Calculated properties

| Crystal | Space group | System | Functional | Remark | ΔE_sub [eV] |
|---|---|---|---|---|---|
| intermetallic Hf2Nb2In | No. 139 | Al dopant on an In site, 1/5 substitution | PET-OMAD-S (machine-learned potential) | - | -0.11 |
| ordered Ba0.5Sr0.25Ca0.25 | No. 8 | Hf dopant on a Ca site, 1/9 substitution | rev-vdW-DF2 | doubtful: it includes the strain energy of another functional's geometry | 2.80 |
| intermetallic MgLaZnIn2 | No. 119 | Si dopant on an In site, 1/10 substitution | HSE06 | - | -0.04 |
| In7P2As2Sb3 | I-4m2 | Bi substituting for Sb (site 1 of 2), 1 in 6 | vdW-DF2 | - | 0.31 |